Q: What does harmonic transition-state theory on r²SCAN+rVV10//rev-vdW-DF2 give for the bond scission of adsorbed Ni(C2H4)Cl that gives NiCl* and C2H4* on the Al-terminated (100) surface of NiAl (remark: the same calculation in rev-vdW-DF2 missed its lab check on barriers)?
A: The 200 °C forward rate constant, log10(k/s⁻¹) is 6.5, the 300 °C forward rate constant, log10(k/s⁻¹) is 7.7, the 400 °C forward rate constant, log10(k/s⁻¹) is 8.6 and the base-10 logarithm of the per-site reverse rate constant in s⁻¹ at 300 °C and unit coverages is 6.3.

Q: What does HSE06 give for Hf0.5Zr0.5O2:Pr (12.5 cat%) in the monoclinic P21/c phase with compensating V_O on 3.12% of sites (stress-free, one quasi-random Hf14Zr14Pr4O62 cell) (remark: not checked against measurements)?
A: The mean optical dielectric constant is 4.30.

Task: estimate the PBEsol on HSE06 geometries result for a defect pair of a C substitutional on O and a Ta substitutional on Hf in baddeleyite-type hafnium oxide (charge +2, spin 1/2, on the O site with 3 Hf at a mean 2.08 Å, about C1 symmetry, nucleus: Ta with 6 O at 1.98 to 2.19 Å and 1 C at 2.05 Å, part of the defect, 2.05 Å from the atom with the most spin).
Answer: site spin magnetisation (Voronoi-cell integration) 0.063 electrons

Q: What does HSE06 give for La on Hf's site next to interstitial H in HfSiO4 [I41/amd] (charge -1, spin 1/2, about C1 symmetry, nucleus: H with 2 Si at 1.87 to 2.05 Å, 4 O at 1.91 to 2.14 Å and 1 La at 2.62 Å, part of the defect and with the most spin) (remark: this charge is never the stable one)?
A: The ¹H A-tensor principal component of least magnitude is 1222 MHz, the intermediate-magnitude principal value of the ¹H hyperfine tensor is 1224 MHz and the ¹H HFC Azz (principal value of largest magnitude) is 1236 MHz.

Task: estimate the r²SCAN result for trimolybdenum silicide (Mo3Si) [Pm-3n] (Cr3Si-type structure, in shear on (011) along [100], other stresses relaxed).
Answer: min. phonon freq. (17.5% shear strain, small-supercell q-points, excl. Γ acoustic modes, imaginary if < 0) 3.31 THz and min. phonon freq. (24.5% shear strain, small-supercell q-points, excl. Γ acoustic modes, imaginary if < 0) 1.84 THz

Q: What does PBEsol on r²SCAN geometries give for Hf migration by the vacancy mechanism in IrAl [Pm-3m] (starting from Hf on Ir's site and a vacancy of Ir, whose lowest pair has Hf moved to Al's site) (remark: not checked against measurements; an upper bound; activation energies built on it missed their lab check)?
A: The barrier to long-range 3D migration is 4.29 eV and the highest saddle-point energy for solute jumps, relative to the most stable solute–vacancy pair is 1.94 eV.

Q: What does r²SCAN+rVV10 give for the reaction Hf-O + HF → Hf-F + H-O of one molecule with one Hf-O bond in amorphous phase of La2Hf2O7 (at one typical bond) (remark: this method missed its lab check on reaction energies; a learned potential made the glass; the search is unsure in glasses with a metal; the attacked bond doesn't fully break)?
A: The overall reaction energy from the free gas molecule and guest-free glass to the product (negative if downhill) is -0.22 eV.

Task: estimate the optB88-vdW//rev-vdW-DF2 result for AlCl3I adsorbed on the Al/Cu-terminated (001) surface of η2-CuAl, indexed with b < c < a (remark: the same calculation in rev-vdW-DF2 missed its lab check; some starts fell apart, so it may be short-lived).
Answer: E_f (vs. Al(s), HCl(g), HI(g), H2(g)) -7.21 eV

Task: estimate the r²SCAN+rVV10 result for a 5-atom Sb cluster on bare TiC(100) (lowest heaped or upright form).
Answer: smallest Sb-Sb separation within the cluster 2.84 Å, d_min to surface C 2.15 Å, Q_Bader of the cluster 0.61 e, net spin magnetisation of the cluster by Hirshfeld partitioning 0.0 Bohr magnetons and cluster–support adhesion energy, E_adh (gas-phase cluster fixed in the adsorbed geometry as reference, positive for binding) 7.82 eV

Q: What does r²SCAN give for monoclinic (P21/c) Hf0.5Zr0.5O2 with Tm on 6.25% of the cation sites and compensating vacancies on 1.56% of the O sites (stress-free, one quasi-random Hf15Zr15Tm2O63 cell) (remark: not checked against measurements)?
A: The relative energy with respect to the ferroelectric Pca2_1 phase is -47.8 meV per formula unit.

Task: estimate the PBEsol ΔSCF on r²SCAN+rVV10 geometries result for a surface Si atom (bonded to N and 2 Si, and to F of the adsorbate; 1.7 Å below the adsorbate-free surface's top heavy atom) beside reacted SF6 (split into F4S (with no bond to the surface) and 2 × F (on Si)) on Si(100)-(2×1) with one NH2 and one H coadsorbed on each dimer in a non-alternating arrangement along the row (coverage 0.85 per nm²) (remark: its lab check passed, but had no case like this; other products may be lower).
Answer: Si 2p3/2 binding energy (referenced to the vacuum level of the adsorbate-free surface, calibrated to one measured line) 104.95 eV and XPS chemical shift of Si 2p3/2 from the substrate component 1.56 eV

Q: What does r²SCAN molecular dynamics give for the recoil ejection of N from the surface of bare TiN(111), ending in Ti (kick along the outward normal to the N atom, which has 6 N-Ti bonds to the surface and lies 1.14 Å below the highest atom, 0.93 nm² cell at 0 K, one trajectory after a recoil of 9.892 eV)?
A: The sphere-integrated magnetic moment on the N after 38.97 fs is 1.37 Bohr magnetons, the sphere-integrated magnetic moment on the N after 47.83 fs is 1.61 Bohr magnetons, the sphere-integrated magnetic moment on the N after 61.23 fs is 1.78 Bohr magnetons and the sphere-integrated magnetic moment on the N after 77.44 fs is 1.87 Bohr magnetons.

Q: What does HSE06 give for C on O's site next to Ga on Al's site in α-Al2O3 [R-3c] (charge +1, spin 1/2, about C1 symmetry, nucleus: O with 4 Al at 1.85 to 2.17 Å, 2.5 Å from the atom with the most spin) (remark: this charge is never the stable one)?
A: The isotropic part of the ¹⁷O hyperfine tensor is -27.8 MHz, the electron–nuclear dipolar coupling constant T for ¹⁷O (A∥ = A_iso + 2T) is -9.75 MHz, the oxygen-17 quadrupole coupling constant (QCC) is 2.09 MHz, the ηQ is 0.22, the site spin magnetisation (Voronoi-cell integration) is 0.059 electrons and the s-orbital spin population in the atom's PAW sphere is 0.004 electrons.

Task: estimate the optB88-vdW//rev-vdW-DF2 result for the reaction Ir(C2H4)2(acac)(g) + 21/4 O2(g) → Ir(s) + 2 C2H4(g) + 4 CO2(g) + CO(g) + 7/2 H2O(g) (acac: acetylacetonate) (remark: this method missed its lab check, putting depositions too far uphill).
Answer: reaction energy from total electronic energies -20.54 eV, reaction Gibbs energy at 200 °C with all gaseous species at partial pressures of 1 bar -23.59 eV, reaction Gibbs energy at 300 °C with all gaseous species at partial pressures of 1 bar -24.21 eV and reaction Gibbs energy at 400 °C with all gaseous species at partial pressures of 1 bar -24.82 eV

Q: What does r²SCAN give for diffusion of the interstitial C along the coincidence interface of Si-terminated CoSi2(111) with β-Si3N4(0001) (matched at 4:1 surface cells, rotated by 0°, Si3N4 strained by -1.2% and -1.2%) (remark: this method missed its lab check; an idealized interface; the defect's lowest form includes an antisite, and might come apart; some host atoms leave their sites in the lowest form; depends on the coverage, as the cell is narrow)?
A: The segregation energy referenced to the identical defect in bulk CoSi2 (negative values favor segregation) is -0.91 eV.

Q: What does r²SCAN+rVV10 give for S at the O site near the interface of a-HfO2 on ML WS2 (3.0 Å into the amorphous HfO2 from interface 1, at a site bonded to 3 Hf) (remark: one site in one model; one charge is only metastable; includes a wider rearrangement of the stack; not converged with the cell's size; the same calculation in HSE06 missed its lab check)?
A: The ε(+3/+2) − E_VBM (monolayer WS2) is -0.07 eV.

Task: estimate the HSE06 on r²SCAN geometries result for AlP (F-43m) with O on 3.12% of the P sites (7.6×10²⁰ cm⁻³) (periodic array of neutral dopants, at the undoped r2SCAN lattice, site symmetry 3m, no spin-orbit coupling) (remark: not checked against measurements).
Answer: calculated average position of the spin-majority impurity-derived gap band with respect to the valence band top 1.48 eV, calculated lower edge of the majority-spin in-gap impurity band relative to the VBM 1.26 eV, calculated energy from the top of the valence band to the top of the majority-spin impurity band within the bandgap 1.52 eV, in-gap impurity band filling (majority spin) 100 %, weight of the majority-spin in-gap impurity states on the O site 12 % and degree of localisation of the majority-spin in-gap impurity band on the atoms neighbouring O 35 %

Q: What does HSE06 on r²SCAN geometries give for an H atom (of a hydroxyl; nearest O at 0.969 and 2.23 Å; its O has Ga at 1.95 Å (which has 5 O), In at 2.20 Å (6 O)) at interstitial H (charge -1; as a hydroxyl; nearest metals Ga at 2.5 Å, In at 2.7 Å, Ga at 2.7 Å, Ga at 2.9 Å and Ga at 2.9 Å) in amorphous In-Ga oxide (In:Ga = 1:5) (remark: such values missed their lab check, which had only other elements; a learned potential made the glass; metals trap two of the electrons, and in HSE06 such forms are almost never as stable as charge +1)?
A: The electric quadrupole coupling constant C_Q of the ²H nucleus is 0.282 MHz and the asymmetry parameter η of the electric field gradient tensor is 0.08.

Q: What does r²SCAN+rVV10 + transition-state theory with a kT/h prefactor give for a Si dangling bond (backed by two Si and one O) near the interface of SiO2 on Si(001) (model 3) (0.7 Å into the Si from interface 2, total charge 0, reaction: Si• + H2O → Si-OH + H) (remark: one path at one site in one model; the bonds that change differ from those named; the released atom ends up bonded, not free; only one step of a longer route, starting from an intermediate; not checked against measurements)?
A: The log10(k_rev/s⁻¹) with zero-point energy correction at 125 °C is 2.4 and the log10(k_rev/s⁻¹) with zero-point energy correction at 400 °C is 6.9.

Q: What does HSE06 give for S on O's site in MgO [Fm-3m] (charge +3, spin 1/2, about C1 symmetry, nucleus: S with 1 O at 1.69 Å and 6 Mg at 2.20 to 2.74 Å, part of the defect and with the most spin) (remark: this charge is never the stable one; the isotropic part lacks core polarization)?
A: The smallest-magnitude principal component of A(³³S) is -17.7 MHz, the intermediate-magnitude principal value of the ³³S hyperfine tensor is -18.6 MHz and the largest-magnitude principal value of the ³³S hyperfine tensor is 127 MHz.

Q: What does RPBE//rev-vdW-DF2 give for the reaction Al(CH3CH(CH2)CH3)(iPr-amd)* → Al(iPr-amd)* + CH3CH(CH2)CH3* on Al/Cu-terminated θ-CuAl2(101) (iPr-amd: N,N'-diisopropylacetamidinate)?
A: The activation energy from the adsorbed reactant is 0.40 eV.

Q: What does r²SCAN on HSE06 geometries give for a defect pair of a N substitutional on O and a N substitutional on O in monoclinic zirconia [P21/c] (charge +3, spin 1/2, on the O site with 3 Zr at a mean 2.09 Å and the O site with 3 Zr at a mean 2.09 Å, about C1 symmetry, nucleus: O with 4 Zr at 2.15 to 2.27 Å, 2.99 Å from the atom with the most spin)?
A: The site spin magnetisation (Voronoi-cell integration) is 0.015 electrons.

Task: estimate the r²SCAN result for Ir at an interstitial site in β-silicon nitride [P63/m] (charge -3) (remark: such values missed their lab check).
Answer: initial-state shift in N 1s core-electron binding energy (ΔCEBE) from its perfect-crystal value, for a single atom 2.6 Å from the defect center -1.04 eV, initial-state shift in N 1s core-electron binding energy (ΔCEBE) from its perfect-crystal value, for a single atom 2.7 Å from the defect center -0.66 eV, initial-state shift in N 1s core-electron binding energy (ΔCEBE) from its perfect-crystal value, for a single atom 2.8 Å from the defect center -2.26 eV, ΔEB(N 1s) relative to the perfect crystal (initial state, mean of 2 atoms 2.9 Å from the defect centre) -2.12 eV, ΔEB(N 1s) relative to the perfect crystal (initial state, mean of 2 atoms 3.0 Å from the defect centre) -1.69 eV and ΔEB(N 1s) relative to the perfect crystal (initial state, mean of 2 atoms 3.2 Å from the defect centre) -0.92 eV

Q: What does r²SCAN+rVV10 give for WSe2, 6 layers, AbA CaC AbA BcB AbA BcB stacking (sites lettered from the bottom, anions in capitals) (remark: not checked against measurements)?
A: The site-averaged electrostatic potential difference φ_2 − φ_1 (layers indexed bottom to top) is 53.9 mV, the transferred electron density Δn from layer 1 (lower) to layer 2 (upper) is -1.52 ×10¹² cm⁻², the site-averaged electrostatic potential difference φ_3 − φ_2 (layers indexed bottom to top) is -47.8 mV, the transferred electron density Δn from layer 2 (lower) to layer 3 (upper) is 1.48 ×10¹² cm⁻², the site-averaged electrostatic potential difference φ_4 − φ_3 (layers indexed bottom to top) is -47.8 mV and the transferred electron density Δn from layer 3 (lower) to layer 4 (upper) is 1.47 ×10¹² cm⁻².

Q: What does HSE06 on r²SCAN geometries give for an O atom (bonded to 1 In and 2 Ga; 3.90 Å from the defect) at interstitial H (charge -1; as a hydroxyl; nearest metals Zn at 2.3 Å, Ga at 2.5 Å, In at 2.7 Å, In at 3.0 Å and Ga at 3.1 Å) in amorphous In-Ga-Zn oxide (In:Ga:Zn = 2:3:1) (remark: such values missed their lab check; a learned potential made the glass; it may ionize in a larger cell; metals trap two of the electrons, and in HSE06 such forms are almost never as stable as charge +1; includes a lasting rearrangement of the glass)?
A: The ¹⁷O quadrupole coupling constant (C_Q) is 2.95 MHz.

Q: What does HSE06 on r²SCAN+rVV10 geometries give for a PbSnSSe monolayer of the SnS structure type whose top side carries Sn and Se and whose bottom side carries Pb and S (uniform polarization reversal at fixed lattice) (remark: not checked against measurements; not at this method's own saddle)?
A: The switching energy barrier is 4.84 meV per 4-atom cell.

Q: What does r²SCAN+rVV10 give for polar orthorhombic ZrO2 (space group Pca2_1) with 6.25% of the cations replaced by Mg and 6.25% by W (stress-free, one quasi-random Zr28Mg2W2O64 cell)?
A: The mean net Bader charge of Mg is 1.78 e, the mean net Bader charge of Zr is 2.69 e, the mean net Bader charge of W is 3.14 e and the mean net Bader charge of O is -1.33 e.

Q: What does PBEsol give for rock salt Al0.67Sc0.33N with P on 2.08% of the anion sites (stress-free, one quasi-random Al32Sc16PN47 cell) (remark: not checked against measurements)?
A: The a-axis lattice parameter is 4.236 Å.

Q: What does r²SCAN+rVV10 give for a single Pb atom adsorbed on clean AlN(10-10)?
A: The closest N separation at the diffusion saddle point (lowest-barrier hop) is 2.32 Å, the Δz from the clean surface's topmost atom, at the saddle point of the hop with the lowest activation energy is 1.99 Å, the Bader charge at the transition state of the lowest-barrier hop is 0.24 e and the absolute Hirshfeld spin moment of the adatom at the saddle point of the easiest hop is 0.00 Bohr magnetons.

Q: What does r²SCAN give for As on Si's site next to S on O's site in α-quartz SiO2 [P3221] (in its lowest form at each charge) (remark: not checked against measurements)?
A: The minimum eigenvalue of the elastic dipole tensor P(q = +1), electron chemical potential at the VBM (positive for a defect that expands the host) is 0.3 eV, the P2 (principal elastic dipole components ordered P1 ≤ P2 ≤ P3, positive = expansive), q = +1, EF = E_VBM is 2.4 eV and the largest elastic dipole eigenvalue at charge +1, Fermi energy at the valence-band maximum (positive if the lattice expands) is 8.8 eV.

Q: What does r²SCAN give for a free-standing 1.17 nm diameter [100] nanowire of AuAl2 [Fm-3m] (36 atoms per repeat, as Al24Au12, 300 K, current along the wire) (remark: not checked against measurements; partly reconstructed from the ideal cut)?
A: The ballistic conductance Gb with EF shifted by -0.2 eV is 7.32 G₀, the ballistic conductance Gb with EF shifted by -0.1 eV is 8.84 G₀, the ballistic conductance Gb with EF shifted by +0.1 eV is 6.69 G₀ and the ballistic conductance Gb with EF shifted by +0.2 eV is 6.32 G₀.

Q: What does r²SCAN+rVV10 give for the band of the antisymmetric C-H stretch of CH3 bonded to N (2 modes per cell) at the reacting site after the step NMe2* → MeN=CH2* + H* (earlier: NMe2 is adsorbed alone) on Mo(110) (clean) (1.1 nm² cell) (remark: the product may have lower forms)?
A: The mean bond length ⟨r⟩ of the stretching bonds is 1.095 Å and the Cartesian interatomic force constant along the bond is 29.1 eV/Å².